crystal & space group & system & theory & remark & result \\
\hline
B2S2O9 & C2 & sheet, 3 layers & HSE06+D3 & - & cleaving energy 0.2 J/m^2 \\
γ-Ag3SI & - & chlorine atom occupying a sulfur lattice site (Cl_S), 1 in every 7 substituted & DFT-r2SCAN & - & a 6.891 Å; lattice parameter c 8.767 Å; mean distance between the dopant and its 6 nearest neighbours 2.880 Å; volume change per atom 1.730 % \\
Rb2CdSnCl6 & R-3, no. 148 & - & DFT-r2SCAN & - & a 7.639 Å; lattice parameter c 18.06 Å \\
(100) TiTaCu surface & P4/nmm, no. 129 & slab thickness = 9.5 Å & DFT-r2SCAN & - & density of states within about 0.2 eV of the Fermi energy 0.937 states/eV per atom \\
Cs2K2CdP2 & R-3m, no. 166 & - & WC & - & harmonic mean of the directional hole effective masses 1.270 m_0 \\
Mg2Pt6B & P4/mmm, no. 123 & neutral platinum-site vacancy (V_Pt) (14-fold site), 36-atom cell, μ_i = μ_i(pure element) & DFT-PBEsol & - & defect formation energy 0.7 eV \\
Cs2RhF4Cl2 & I4/mmm & (100) surface, 13.8 Å film & BEEF-vdW & - & highest spin magnetic moment among all atomic sites 0.723 Bohr magnetons \\
Ti4MoC4N & R-3m & neutral N interstitial, 40-atom cell & DFT-HSE06 & - & density of states within about 0.4 eV of the Fermi energy 0.214 states/eV per atom \\
VFePtPd & I-4m2, no. 119 & - & DFT-r2SCAN & doubtful & density of states within about 0.4 eV of the Fermi energy 0.715 states/eV per atom; spin polarisation in the vicinity of the Fermi level -61.38 %; highest spin magnetic moment among all atomic sites 3.117 Bohr magnetons \\
ZrTiSe2Te2 & - & phosphorus atom occupying a tellurium lattice site (P_Te) (site 4 of 4) in a sheet, 1 in every 12 substituted & DFT-PBEsol & - & energy of substitution 0.8 eV \\
ZrBrCl & R3m, no. 160 & two-dimensional (2D) nanosheet, layer count 3 & DFT-r2SCAN & doubtful & ionisation energy 4.2 eV \\
(10-10) SrMgAu2Ga2 surface & P-3m1, no. 164 & slab thickness = 11.6 Å & PET-OMat-S (machine-learned potential) & - & surface formation energy 0.9 J/m^2 \\